First-principles data

| crystal | space group | method | permittivity at 633 nm (ε1) | permittivity at 633 nm (ε2) |
|---|---|---|---|---|
| YCu6Au6 | Immm, No. 71 | DFT (r2SCAN) | -10 | 11 |
| AgAu4Sn | C2/m | DFT (r2SCAN) | -19 | 14 |
| BaZnGa | C2/m | DFT (r2SCAN) | 3.1 | 14 |
| Y3Rh4Zn | P4/mmm, No. 123 | DFT (r2SCAN) | -4.2 | 13 |